{"compound": "oxygen interstitial near the heterointerface of an amorphous HfO2 film on amorphous InGaZn4O7", "system": "distance 1.6 Å into a-HfO2 from interface 2, bonding: 1 O (q = +2), 1 Hf + 1 In + 2 Zn (q = -2)", "method": "HSE06", "remark": "one site in one model; the defect moves or rebonds away from this site; its depth differs with its charge; this method missed its lab check", "isotropic O-17 hyperfine coupling constant of the atom with the largest spin density, charge state -1 [MHz]": -86.6}
{"compound": "interstitial O near the interface of amorphous SiO2 on amorphous InGaZnO4 (model 2)", "system": "0.4 Å into the amorphous SiO2 from interface 2, bonded to 2 O at charge +2, bonded to 1 Si + 2 Zn at charge -2", "method": "HSE06", "remark": "one site in one model; this method missed its lab check", "isotropic O-17 hyperfine coupling constant of the atom with the largest spin density, charge state +1 [MHz]": -52.1}
{"compound": "substitutional N on the O site near the interface of SiO2 on the polar faces of GaN", "system": "interface 2, GaN (000-1) (N face)/amorphous SiO2, d = 6.0 Å into the SiO2, site bonded to 2 Si atoms", "method": "HSE06", "remark": "one site in one model; this method missed its lab check", "isotropic O-17 hyperfine coupling constant of the atom with the largest spin density, charge state +2 [MHz]": -48.5}
{"compound": "In_Hf defect near the interface between amorphous HfO2 and the amorphous In3GaZn2O8 beneath it", "system": "layer: amorphous In3GaZn2O8, distance from interface 1: 0.0 Å, bonded atoms: 6 O", "method": "HSE06", "remark": "one site in one model; this method missed its lab check", "isotropic O-17 hyperfine coupling constant of the atom with the largest spin density, charge state 0 [MHz]": -59.5}
{"compound": "interstitial O near the interface of amorphous HfO2 on amorphous SiO2", "system": "3.4 Å into the amorphous HfO2 from interface 2, bonded to 2 O at charge +2, bonded to 4 Hf at charge -2", "method": "HSE06", "remark": "one site in one model; its depth differs with its charge; this method missed its lab check", "isotropic O-17 hyperfine coupling constant of the atom with the largest spin density, charge state +1 [MHz]": -49.6}
{"compound": "oxygen interstitial near the heterointerface of an amorphous HfO2 film on amorphous In2O3", "system": "amorphous HfO2 layer, 3.1 Å away from interface 1, bonded to 3 hafnium atom(s) when the charge is 0 and 3 when it is -2", "method": "HSE06", "remark": "one site in one model; its depth differs with its charge; this method missed its lab check", "isotropic O-17 hyperfine coupling constant of the atom with the largest spin density, charge state -1 [MHz]": -65.5}